DFT results

optB88-vdW//rev-vdW-DF2 predicts that the reaction CH* → C* + H* on Si-terminated HfSi(210) (axes b < c < a) (remark: not checked against measurements; the surface itself rearranges) has a ΔE_r (each adsorbed species calculated separately) of 0.98 eV.
PBEsol gives boron on the gallium site next to a gallium vacancy (BGa–VGa) in wurtzite gallium(III) nitride (in the lowest-energy configuration along its migration path) (remark: a rival form or path lies close; not checked against measurements) a trace of the relaxation volume tensor for q = -3, E_F at the VBM of -9.2 Å^3 and a relaxation volume for q = -3, E_F at the CBM of -26.0 Å^3.